Computed values

Task: estimate the a learned potential, harmonic, on a structure that the potential relaxed and DFT didn't result for Ca15Sc(BO3)(SeO3)15 (space group P1).
Answer: lowest zone-center optical phonon frequency (MLIP, imaginary shown as negative) 65 1/cm, highest zone-centre mode wavenumber from an ML force field neglecting LO/TO splitting 1326 1/cm, lowest vibrational wavenumber among modes that double the unit cell (machine-learned force field, negative when imaginary) 36 1/cm, largest imaginary phonon frequency from a machine-learning potential (given as negative, 0 if none) 0 1/cm, maximum phonon frequency (machine-learning potential) 1338 1/cm and ⟨ω_ph⟩ (ML potential) 368 1/cm